First-principles data

We ran r2SCAN+SOC on Ga2TeSeS (Cc, #9) and found that its electronic band gap at the r2SCAN+SOC level is 1.77 eV.